Y3LuNi4Sb4 (space group P-43m) by LDA -> formation energy -0.98 eV/atom
alpha-ThSi2-type LaSi₂ (space group I4₁/amd) by PBEsol -> formation energy -0.73 eV/atom; vs experimental value: formation enthalpy = -44.4 kcal/mol (298 K)
TaVSi (space group P3m1) by LDA -> formation energy 0.05 eV/atom
Al₄Ag (space group I4/mmm) by PET-OMAD-S (machine-learned potential) -> formation energy -0.03 eV/atom
ordered Ta₀.₅Nb₀.₅C (space group P4/mmm), 1/1 SL by MACE-MPA-0 (machine-learned potential) -> formation energy -0.59 eV/atom
Be₂PbP₂ (space group P3̄m1) by optB88-vdW -> formation energy -0.20 eV/atom
MoGeSi (space group I4mm) by PET-OMAD-S (machine-learned potential) -> formation energy -0.40 eV/atom
Nb3Sb (space group Pm-3n) by PBE (remark: doubtful: it includes the strain energy of another functional's geometry) -> formation energy -0.30 eV/atom